NiZnSb<sub>2</sub> (P-3m1, #164)
functional: DFT (r2SCAN)
ΔH<sub>f</sub>: -0.13 eV atom⁻¹